{"compound": "S2Br2", "space_group": "Aea2", "method": "r2SCAN+D4", "calculated band gap [eV]": 2.18}
{"compound": "hexagonal CsMgCl3", "space_group": "P63/mmc", "method": "DFT-r2SCAN", "magnetic moment [Bohr magnetons per atom]": 0.00}
{"compound": "lanthanum tantalate", "space_group": "I4_1/amd, No. 141", "method": "DFT-r2SCAN", "mass per unit volume [g/cm3]": 6.42, "signed distance to the hull of all other phases (positive above) [meV/atom]": 103, "cohesive energy [eV atom⁻¹]": 7.27}
{"compound": "I10 Mg2 Pb5 Te2", "space_group": "P-3m1, No. 164", "method": "r2SCAN+rVV10", "magnetic moment [Bohr magnetons per atom]": 0.00}
{"compound": "Al1 Cr1 P2", "space_group": "I-42d, No. 122", "method": "DFT-r2SCAN", "max. atomic moment [μ_B]": 2.83, "μ_0M_s [T]": 0.43, "magnitude of the spin polarization at the Fermi level [%]": 100, "ferromagnetic stabilization energy relative to the lowest competing magnetic order [meV per magnetic atom]": 83}
{"compound": "Ba1 Cr3 O6", "space_group": "C2/m, No. 12", "method": "PBE+U", "remark": "the magnetic order is undecided", "magnetic moment [Bohr magnetons per atom]": 0.80}
{"compound": "TiRuO4", "space_group": "I41md", "method": "r2SCAN+rVV10", "max. atomic moment [μ_B]": 0.95, "μ_0M_s [T]": 0.00, "magnitude of the spin polarization at the Fermi level [%]": 0.0, "ferromagnetic stabilization energy relative to the lowest competing magnetic order [meV per magnetic atom]": -128.6}
{"compound": "Mg4Mn2GeO8", "space_group": "I4/mmm", "method": "DFT-r2SCAN", "max. atomic moment [μ_B]": 4.10, "μ_0M_s [T]": 0.00, "ferromagnetic stabilization energy relative to the lowest competing magnetic order [meV per magnetic atom]": -99}